DFT results

With r2SCAN+rVV10, we obtain for an O atom (in a molecule with no bond to the surface; bonded to C; accepting an H bond from O) of intact adsorbed acetic acid on α-cristobalite SiO2 (101) with a trimethylsiloxy grafting density of 2.4 nm⁻² and a surface OH density of 2.4 nm⁻² (coverage 0.61 per nm²) (remark: one of several forms of this termination; at best metastable, as a reacted form is lower) a bond length O-C of 1.22 Å, a hydrogen-bond length from H to its acceptor (accepted from O) of 1.71 Å and a height above the adsorbate-free surface's top heavy atom of -1.9 Å.